Compound  Space group  Case  Theory  Remark  Result
Si3Ge:Al (P-4m2, [Al] = 1.9×10²⁰ cm⁻³, 0.521% of Si sites)  -  ordered alloy host, neutral periodic dopants, site surrounded by 2 Si and 2 Ge, undoped r2SCAN lattice kept, Wyckoff site symmetry mm2  r²SCAN  not checked against measurements; another form is close in energy, and other methods may prefer it  average first-shell distance around aluminum 2.430 angstrom; min. NN distance of Al 2.423 angstrom; largest first-shell Al–neighbor separation 2.437 angstrom; off-site displacement of the aluminum atom 0.01 angstrom; mean radius R1 of the replaced atom's first coordination shell in the dopant-free host 2.379 angstrom; mean linear strain ε_lin if the fixed-cell constraint were released 0.031 %
NH2/α-cristobalite SiO2(101) with 4.9 Si–H nm⁻²  -  0.61 intact molecules per nm²  r2SCAN+rVV10  at best metastable, as a reacted form is lower in r2SCAN+rVV10  slab deformation energy 0.00 eV; adsorbate contribution to the deformation energy 0.00 eV; E_int between the deformed adsorbate and surface -0.14 eV; Ec^nl contribution to E_ads -0.07 eV; ΔE_ZPE on adsorption 0.04 eV; maximum adsorbate vibrational wavenumber (harmonic approximation) 3451 cm-1
alpha-Al2O3  R-3c  F_O–Zn_Al pair, charge +1, spin 1/2, about C1 symmetry, nucleus: O with 4 Al at 1.87 to 2.03 Å, 2.51 Å from the atom with the most spin  HSE  -  oxygen-17 hyperfine interaction tensor eigenvalue closest to zero 5.23 MHz; ¹⁷O A-tensor eigenvalue of intermediate magnitude 5.31 MHz; principal component of A(¹⁷O) with the largest absolute value -56.0 MHz; core-polarization contribution to the ¹⁷O isotropic hyperfine coupling constant 16.9 MHz
an extra Zn atom in amorphous La2Si2O7  -  charge +2, mean over cells  DD-PBE0 on r2SCAN geometries  not checked against measurements; a learned potential made the glass; a lower path may be missing  overall barrier to travel 10 Å from the most stable position 2.53 eV
BiSbTe3  P2/m  Mg_Bi center, alloy with ordered site occupancies  DD-RSH-CAM + a hydrogenic model with r2SCAN's band mass  an unsure finite-size correction; spin-orbit coupling matters here, and is left out; this method missed its lab check  acceptor ionization energy (-1/0) 0.00 eV; E_CBM - E(-1/0) 0.47 eV
Ru  P63/mmc  cleavage through a sheet of Os on Ru sites in the (0001) plane, 3.95 Os per nm² or 1 per 4 primitive cells of the plane, neutral cell, cut between atomic planes 2.13 Å apart  PBEsol on rescaled r2SCAN geometries  not checked against measurements  change in work of separation per Os solute atom vs. the undoped crystal, without surface relaxation 0.09 eV; peak cohesive stress in unrelaxed cleavage, approximated by the stress at r2SCAN's peak-stress opening 42.9 GPa; peak traction change Δσ_max/σ_max,0 relative to the pure crystal (estimated at the r²SCAN peak opening) 1.8 %
bond-breaking step HCOOH* → HCO* + OH* on Mo(110) with a pre-adsorbed (EtCp) layer of 2.3 nm⁻²  -  periodic surface cell of 1.75 square nanometres  optB88-vdW//rev-vdW-DF2  the same calculation in rev-vdW-DF2 missed its lab check on clean surfaces' barriers; any barrier to entering the layer is left out  ETS relative to the gas-phase reactant -1.14 eV
amorphous In2O3  -  O atom (bonded to 4 In; 3.26 Å from the defect) at an O vacancy (charge 0; the missing O was bonded to 4 In; nearest metals In at 2.0 Å, In at 2.2 Å, In at 2.5 Å, In at 2.5 Å and In at 3.4 Å)  HSE06 on r2SCAN geometries  such values missed their lab check; a learned potential made the glass; it may ionize in a larger cell  nuclear quadrupole coupling constant C_Q of ¹⁷O 2.26 MHz